{"formula": "LiCu3S2", "sg": "Ibam", "xc": "r2SCAN+rVV10", "net magnetic moment [μB/atom]": 0.0}